Computed values

Formula	Space group	Case	Method	Remark	Result	measured
HgCN2	P21/c	-1.5% biaxial strain in the (001) plane	rev-vdW-DF2	-	median optical transition energy 5.866 eV; E_strained − E_unstrained 1.784 meV/atom; average in-plane stress (tensile positive) -1.155 GPa	-
Ba2WAlO6	Fm-3m	-	DFT-PBEsol	-	formation energy from the elements -2.8 eV atom⁻¹	-
Ru3Ga2B2	No. 65	uniaxially strained by +3.6% along [001], zero transverse strain	DFT-r2SCAN	-	density of states within about 0.2 eV of the Fermi energy 0.519 states/eV per atom; E_strained − E_unstrained 16.56 meV/atom; applied uniaxial stress (σ > 0 for tension) 10.94 GPa	-
SrCrO2	No. 123	under biaxial strain of +2% in the (100) plane	DFT-HSE06	-	c-axis lattice parameter 3.501 Å; calculated density 5.046 g cm⁻³; mean distance to the closest neighbouring atom 2.160 Å; minimum first-shell coordination distance d_min of Cr 1.980 Å; d_max from Cr to its first coordination shell 2.037 Å; out-of-plane strain normal to (100) -0.811 %	-
Ir5CuAl4	No. 123	-	DFT (LDA)	-	density of states within about 0.2 eV of the Fermi energy 0.274 states/eV per atom	-
Ti2P2O9	No. 14	-0.8% uniaxial strain parallel to [010]	DFT-r2SCAN	-	E_strained − E_unstrained 0.216 meV/atom; applied uniaxial stress (σ > 0 for tension) -0.555 GPa	-
Ta8Nb3	No. 12	at a pressure of 4.5 GPa	WC	-	calculated electronic band gap 0.0 eV	-
NaBaAgHfS4	I-4	-	SCAN+rVV10	-	harmonic mean of the directional hole effective masses 0.904 m₀	-
TaTiW4	C2/m	-0.8% uniaxial strain along [010]	DFT-r2SCAN	-	density of states within about 0.2 eV of the Fermi energy 0.649 states/eV per atom; E_strained − E_unstrained 1.105 meV/atom; applied uniaxial stress (σ > 0 for tension) -2.741 GPa	-
Ca2VO4	No. 55	ferromagnetic	BLYP	doubtful	electron effective mass m* 4.34 m₀	-
CrTe2F	No. 166	-	MS-B86bl	-	density of states within about 0.2 eV of the Fermi energy 0.423 states/eV per atom; Fermi velocity averaged over the Fermi surface 3.873 10⁵ m/s; spin polarization near E_F 33.00 %; highest spin moment of any atom 2.982 Bohr magnetons	-
AgNa2AsS4	No. 31	-	DFT-r2SCAN	-	harmonic mean of the directional hole effective masses 1.196 m₀	-
CsGaCdCl6	P312	-	DFT-r2SCAN	-	a-axis lattice constant 6.538 Å; c-axis lattice parameter 7.799 Å; calculated density 3.036 g cm⁻³; mean distance to the closest neighbouring atom 2.532 Å	-
pyrochlore Y2V2O7	-	at a pressure of 4.5 GPa	DFT-r2SCAN	-	magnetic moment per atom 0.2 μB/atom	-
TiNbW2Al12	No. 47	+1.5% uniaxial strain parallel to [100]	PET-OMAD-S (machine-learned potential)	-	volume per atom 15 A^3/atom	-
cubic KTaO3	-	under biaxial strain of -1% in the (110) plane	DFT-r2SCAN	-	electron effective mass m* 0.41 m₀	unstrained KTaO3 (perovskite, Pm-3m): electron mass = 0.8 m_e (density-of-states, Seebeck coefficient)